## K2ZnC2O6 (R-3m)
LDA+U results
calculated band gap E_g: 3.25 eV

## Hf₂TiWSi₈ (#21), [001]–[100] shear strain: +3.38%
DFT-PBEsol results
calculated band gap E_g: 0.00 eV